Calculated properties

1. MgO(111) surface carrying 13.1 bridging OH groups per nm², gain peak (mostly the C-H stretch of CH3 bonded to N; the highest in wavenumber of 3 such) in the infrared difference spectrum (after less before, reacting groups only, field normal to the surface, 20 cm-1 line width) of the step O-H* + Hf(NMe2)4 → O-Hf(NMe2)3* + HNMe2, computational cell 0.9 nm² in area: r²SCAN+rVV10 (remark: such values missed their lab check in r2SCAN+rVV10; the product may have lower forms) harmonic frequency 3070 cm⁻¹
2. reaction HI* → H* + I* on Mo(110) precovered with 1.7 PhEt per nm², 1.75 nm² cell, PhEt: ethylbenzene: r²SCAN+rVV10//rev-vdW-DF2 (remark: the same calculation in rev-vdW-DF2 missed its lab check on clean surfaces' barriers; the search may have missed a lower arrangement of the layer; any barrier to entering the layer is left out; the saddle is mainly another motion than the bond's breaking) apparent activation barrier, referenced to the gas-phase reactant -0.90 eV
3. gas-phase reaction MoH2Cp2 + SiF(OSiH3)3 → MoH2CpF + Si(OSiH3)3(cyclo[CHCHCHCHCH]), second reactant: a molecular model of a fluoride; surface modeled: silica: ωB97X-D3(BJ) length of the new molybdenum–fluorine bond in the first reaction product 1.85 angstrom, Mayer bond order of the first product's new molybdenum–fluorine bond 0.85, Hirshfeld atomic charge of molybdenum in product 1 0.50 e, length of the new silicon–carbon bond in the second reaction product 1.87 angstrom, Mayer bond index for the Si-C bond formed in the second product 0.98, Hirshfeld partial charge on Si at the reaction center of the second product 0.56 e
4. cubic Y2O3 in Ia-3, Ca on Y's site next to Si on Y's site, in its lowest form at each charge: r2SCAN (remark: the supercell may bias an open shell's anisotropy; not checked against measurements) minimum eigenvalue of the elastic dipole tensor P(q = +1), electron chemical potential at the VBM (positive for a defect that expands the host) -10.8 eV, middle of the three eigenvalues of the elastic dipole P, charge state q = +1, Fermi level pinned at the VBM, P > 0 for expansion -8.6 eV, maximum principal elastic dipole, charge +1, EF − E_VBM = 0 (positive for expansion) -5.5 eV
5. rock salt AlN with Be on 12.5% of the cation sites and Zr on 12.5% of the cation sites, stress-free, one quasi-random Al36Be6Zr6N48 cell: r²SCAN+rVV10 N effective coordination number 5.1, mean bond length around N 2.007 angstrom
6. gaseous BH(NMe3), name: hydrido(trimethylamine)boron: binary-encounter-Bethe (BEB) theory on G0W0 levels//ωB97X-D3(BJ) (remark: not checked against measurements; a ground state's spin is unsure) total electron ionization cross section at 50 eV 14.3 Å², total electron ionization cross section at 70 eV 14.8 Å², total electron ionization cross section at 100 eV 14.2 Å², total electron ionization cross section at 200 eV 11.0 Å², total electron ionization cross section at 500 eV 6.31 Å², total electron ionization cross section at 1000 eV 3.80 Å²
7. zero-bias MIM junction of FE ZrO2(001) (Pca2_1) with Mo(110) on both sides, 8 cation planes thick, bcc Mo strained to fit the film, abrupt single-domain model, polarization counted from cubic fluorite, with 1 O removed for each outermost cation at its top interface, polarized away from the top interface, planes counted from the interface that the polarization points away from: r²SCAN+rVV10 (remark: not checked against measurements) out-of-plane polar off-centering of cations relative to anions in cation plane 2 0.28 angstrom, out-of-plane polar off-centering of cations relative to anions in cation plane 3 0.29 angstrom, out-of-plane polar off-centering of cations relative to anions in cation plane 4 0.30 angstrom, out-of-plane polar off-centering of cations relative to anions in cation plane 5 0.30 angstrom, out-of-plane polar off-centering of cations relative to anions in cation plane 6 0.30 angstrom, out-of-plane polar off-centering of cations relative to anions in cation plane 7 0.30 angstrom
8. a shorted capacitor of polar (Pca21) Hf0.5Zr0.5O2 (001) between W(110) electrodes, 8 cation planes thick, ordered alloy, bcc W strained to fit the film, abrupt single-domain model, polarization counted from cubic fluorite, with 1/2 F added for each outermost cation at its top interface, polarized toward the top interface: r²SCAN+rVV10 (remark: the same calculation in HSE06 missed its lab check) electron barrier Φe at the interface with positive bound polarization charge 2.17 eV
9. hydroxylated wurtzite ZnO(10-10), with 3.0 terminal OH, 3.0 bridging OH and 3.0 H2O per nm², adsorbed product of the step O-H* + AlMe2(OiPr) → O-AlMe(OiPr)* + CH4, coverage 0.75 per nm²: r²SCAN on r²SCAN+rVV10 geometries (remark: the product may have lower forms) vacuum level with the adsorbate relative to that of the adsorbate-free surface 0.11 eV
10. CuCl (110) surface, ligand transfer Cl* + BBr3 → Br* + BClBr2, which hands Br to a top Cu atom (originally bonded to 3 Cl), periodic surface cell, 1.60 nm² in area: RPBE//r²SCAN+rVV10 (remark: not checked against measurements; the ligand ends on another atom; the whole slab distorted, so it may not be the real surface) energy of the separated products relative to the separated reactants -0.07 eV
11. homogeneous gas-phase protolytic reaction between B(CH3)2(OH) and H2O producing B(CH3)(OH)2 and CH4: ωB97M-V//ωB97X-D3(BJ) Eckart transmission coefficient for the highest-energy transition state at 100 °C 5, Eckart transmission coefficient for the highest-energy transition state at 200 °C 2.4, Eckart transmission coefficient for the highest-energy transition state at 300 °C 1.8, Eckart transmission coefficient for the highest-energy transition state at 400 °C 1.5
12. α-aluminium oxide, Cr_Al, charge -1, spin 2, about C1 symmetry, nucleus: Al with 6 O at 1.81 to 1.99 Å, 3.2 Å from the atom with the most spin: PBEsol on HSE06 geometries (remark: the isotropic part lacks core polarization) a_iso(²⁷Al) 4.00 MHz, ²⁷Al dipolar hyperfine coupling b (A∥ = a_iso + 2b) 0.64 MHz
13. Co_3 cluster on the clean InP(110) surface, lowest energy found, reactions with the surface allowed: r²SCAN+rVV10 (remark: this method missed its lab check; may include a change of the surface itself; an atom lies within the surface; it reacts with the surface, and a lower structure may well be missing; the reference is hcp Co, though this method puts fcc lower) formation energy per atom relative to the bulk metal 0.90 eV
14. monoclinic hafnium dioxide in No. 14, C_O-In_Hf, minimum-energy configuration at every charge state: HSE06 (remark: not checked against measurements) V_rel (q = 0) 7.2 Å^3
15. amorphous Ga-Zn oxide (Ga:Zn = 1:1), O atom (bonded to 1 Ga and 2 Zn; 3.46 Å from the defect) at an O vacancy holding one H (charge +1; as H on metal; the missing O was bonded to 2 Ga and 2 Zn; nearest metals Ga at 1.8 Å, Ga at 2.1 Å, Zn at 2.4 Å, Zn at 2.4 Å and Zn at 3.5 Å): LAK on r²SCAN geometries (remark: such values missed their lab check; a learned potential made the glass) ¹⁷O QCC (C_Q) 4.75 MHz
16. amorphous In-Ga-Zn oxide (In:Ga:Zn = 5:1:6), In atom (bonded to 6 O; to 5 O without the defect; 3.57 Å from the defect) at an O vacancy with one H 2.7 Å away (charge -1; as H on metal; the missing O was bonded to 1 In, 1 Ga and 1 Zn; the metals nearest to the vacant site are Ga at 1.6 Å, Zn at 1.7 Å, In at 2.3 Å, Zn at 3.2 Å and Zn at 3.7 Å): r2SCAN (remark: such values missed their lab check, which had only other elements; a learned potential made the glass; it may ionize in a larger cell; metals trap two of the electrons, and in HSE06 such forms are almost never as stable as charge +1) ¹¹⁵In quadrupole coupling C_Q (eQV_zz/h) 328 MHz, quadrupolar asymmetry 0.44